Al$_{3}$LaH$_{12}$ in R$\bar{3}$m, no. 166 by DFT-r2SCAN -> volume 12.4 Å^3/atom
Ca$_{3}$PbC$_{4}$O$_{12}$ in R32, no. 155 by DFT-HSE06 -> theoretical E$_{g}$ 5.85 eV
Al$_{20}$Cr$_{2}$Ce in Fd$\bar{3}$m, no. 227 by DFT-r2SCAN -> unscreened free-carrier plasma energy ħω_p 2.73 eV, lowest plasmon excitation energy 16.33 eV, LSPR quality factor −ε′/ε″ (λ = 633 nm) 0.50, solar absorptivity of the opaque material 28 %, daylight transmittance of a 10 nm film 15 %, average interband ε₂ between 800 and 2500 nm 87
Al$_{4}$Si$_{2}$O$_{9}$HF$_{3}$ in Pc, no. 7 by DFT-r2SCAN -> 2p-projected electron count per O site in the occupied bands 5.2, centre of gravity of the occupied O 2p states with respect to the top of the valence band -2.88 eV, 2p-projected electron count per F site in the occupied bands 5.7, centre of gravity of the occupied F 2p states with respect to the top of the valence band -4.05 eV
Pt$_{2}$Zr$_{2}$Sc in P4/mbm, no. 127 by DFT-r2SCAN -> formation energy from the elements -0.99 eV/atom
InScTe$_{2}$ in R3m, no. 160 by r2SCAN+rVV10 (remark: metallic, and in good metals electrons carry most of the heat) -> B/G ratio 1.66, longitudinal sound velocity 3.38 km s⁻¹, transverse sound velocity 1.96 km s⁻¹, Debye velocity 2.17 km s⁻¹, θ$_{D}$ 207 K, minimum phonon thermal conductivity 0.42 W/(m·K)
Ga$_{2}$Mg$_{4}$Y in Cmmm, no. 65 by DFT-r2SCAN -> optical reflectivity R at 450 nm 67 %, optical reflectivity R at 550 nm 63 %, optical reflectivity R at 633 nm 64 %, optical reflectivity R at 650 nm 63 %
Pt$_{3}$CoZr$_{2}$Si$_{4}$ in P$\bar{4}$m2, no. 115 by DFT-r2SCAN (remark: metallic, and in good metals electrons carry most of the heat) -> B/G ratio 2.02, longitudinal sound velocity 5.51 km s⁻¹, transverse sound velocity 3.01 km s⁻¹, Debye velocity 3.36 km s⁻¹, θ$_{D}$ 401 K, minimum phonon thermal conductivity 1.0 W/(m·K)